- SrIn8 in I4/mmm, neutral Sr-on-In antisite (next to 11 In and 1 Sr), 27-atom cell: PBEsol density of states within about 0.4 eV of the Fermi energy 0.446 states/eV per atom
- SrCaIr2Si2 in P4mm, neutral Sr vacancy, 24-atom cell: HSE06 density of states within about 0.4 eV of the Fermi energy 0.407 states/eV per atom
- Ga3Y10Sb3 in P-62m, #189, neutral native gallium interstitial, supercell of 32 atoms: PBEsol density of states within about 0.4 eV of the Fermi energy 0.846 states/eV per atom
- WTiMo2Se7S in P1, far pair: rVV10 density of states within about 0.4 eV of the Fermi energy 0.406 states/eV per atom
- RhFrF6 in R-3, #148: PBEsol density of states within about 0.4 eV of the Fermi energy 0.535 states/eV per atom, spin polarization ratio near the Fermi energy -92.48 %, maximum local spin moment 1.031 μ_B
- AlZn3Cu4Ca2 in P-4m2, #115: r²SCAN+rVV10 density of states within about 0.4 eV of the Fermi energy 0.414 states/eV per atom
- Sr4Zn3Ge in Pmm2, neutral Zn interstitial, 32-atom cell: SOGGA11 density of states within about 0.4 eV of the Fermi energy 0.688 states/eV per atom
- Sn4GeSi7 in Cm, #8: LDA density of states within about 0.4 eV of the Fermi energy 0.088 states/eV per atom
- Al8Sc3La in P3m1, #156, neutral lanthanum-on-scandium antisite (next to 12 Al, 3 La and 1 Sc), supercell of 36 atoms: r2SCAN density of states within about 0.4 eV of the Fermi energy 0.524 states/eV per atom
- TiMo2TaSe8 in Pmm2: rVV10 density of states within about 0.4 eV of the Fermi energy 0.621 states/eV per atom
- PdCoLa4 in P2/m, #10: PBEsol density of states within about 0.4 eV of the Fermi energy 1.098 states/eV per atom, La2Pd–La2Co mixing energy (R-3m endmembers as reference) -11.04 meV atom⁻¹
- AlPd2Zr3 in P4/mmm, #123, yttrium at the zirconium position (next to 4 Al, 4 Pd and 4 Zr), substitution level 1/12: vdW-DF3-opt2 density of states within about 0.4 eV of the Fermi energy 0.921 states/eV per atom
- Nb5Si3 (pentaniobium trisilicide) in Fmmm, #69, platinum at the niobium position (11-fold site), substitution level 1/20: PBEsol density of states within about 0.4 eV of the Fermi energy 0.441 states/eV per atom
- La2AuSb4 in P-4m2, neutral Sb-on-Au antisite, 28-atom cell: MS0 density of states within about 0.4 eV of the Fermi energy 0.393 states/eV per atom
- Rh6In3B2Sn2 in P-62m, #189: PBEsol density of states within about 0.4 eV of the Fermi energy 0.354 states/eV per atom
- Pt2La2Ca in P4/mbm, #127, neutral native platinum interstitial, supercell of 30 atoms: OFR2 density of states within about 0.4 eV of the Fermi energy 0.759 states/eV per atom
- RhPd2Cu5 in I4/mmm, neutral Pd vacancy, 32-atom cell: optB88-vdW density of states within about 0.4 eV of the Fermi energy 0.864 states/eV per atom
- Hf3ZrS7Te in Pm, neutral H interstitial, 24-atom cell: r²SCAN+D3(BJ) density of states within about 0.4 eV of the Fermi energy 0.226 states/eV per atom
- WTl2Cl4Br2 in C2/m, #12, neutral thallium vacancy, supercell of 36 atoms: PBEsol density of states within about 0.4 eV of the Fermi energy 0.773 states/eV per atom
- Mg2YAg in Cmcm, neutral B interstitial, 32-atom cell: PBEsol density of states within about 0.4 eV of the Fermi energy 0.609 states/eV per atom
- Ga2AgPd2Sc in P-3m1, #164, neutral palladium-on-gallium antisite, supercell of 36 atoms: HSE12s density of states within about 0.4 eV of the Fermi energy 0.336 states/eV per atom
- LaC8 in P6/mmm: PBEsol density of states within about 0.4 eV of the Fermi energy 0.193 states/eV per atom, Hill-averaged shear modulus GH 104.1 GPa, polycrystalline Young's modulus (Hill) 263.1 GPa, elastic constant C11 706.8 GPa, elastic constant C12 114.5 GPa, elastic constant C13 29.66 GPa
- VNb2TaC4 in R-3m, Ge substituting for C (next to 3 Nb and 3 Ta), 1 in 16: HSE06 density of states within about 0.4 eV of the Fermi energy 0.302 states/eV per atom
- SnNiMg14 in P-6m2, #187, neutral magnesium vacancy (next to 10 Mg and 2 Sn), supercell of 32 atoms: HSE06 density of states within about 0.4 eV of the Fermi energy 0.326 states/eV per atom
- Sn2Si4C3Ge3 in Pm, #6: vdW-DF2 (remark: doubtful) density of states within about 0.4 eV of the Fermi energy 0.227 states/eV per atom
- Ir2SrO6 in P-31m, #162, iron at the iridium position, substitution level 1/6: LDA density of states within about 0.4 eV of the Fermi energy 0.662 states/eV per atom, spin polarization ratio near the Fermi energy 5.46 %, M_tot per cell 4.13 μ_B, maximum local spin moment 1.904 μ_B
- NbSrO3 in I4/mcm, #140, neutral oxygen vacancy (4-fold site), supercell of 40 atoms: HSE06 density of states within about 0.4 eV of the Fermi energy 0.228 states/eV per atom
- CuAg3Co3Ir in P-4m2, #115, neutral silver-on-iridium antisite, supercell of 32 atoms: LDA density of states within about 0.4 eV of the Fermi energy 1.075 states/eV per atom, spin polarization ratio near the Fermi energy -60.99 %, M_tot per cell 21.54 μ_B, maximum local spin moment 1.670 μ_B
- Al5MoTi2 in P4/mmm, #123, neutral molybdenum vacancy, supercell of 32 atoms: r²SCAN+SOC density of states within about 0.4 eV of the Fermi energy 0.573 states/eV per atom
- PtSbAs in P2_1/c, #14: PBEsol density of states within about 0.4 eV of the Fermi energy 0.215 states/eV per atom, Hill-averaged shear modulus GH 60.66 GPa, polycrystalline Young's modulus (Hill) 157.2 GPa, ν (Hill average) 0.296, vL (polycrystal) 4.489 km s⁻¹, polycrystalline shear wave velocity 2.418 km s⁻¹
- Al2Ni3Sr in P6/mmm, #191, zinc at the aluminum position, substitution level 1/12: vdW-DF-cx density of states within about 0.4 eV of the Fermi energy 0.462 states/eV per atom
- Au2NpSi2 in I4/mmm, #139, neutral gold-on-silicon antisite, supercell of 25 atoms: r2SCAN density of states within about 0.4 eV of the Fermi energy 0.454 states/eV per atom, spin polarization ratio near the Fermi energy 36.75 %, M_tot per cell 20.07 μ_B, maximum local spin moment 3.870 μ_B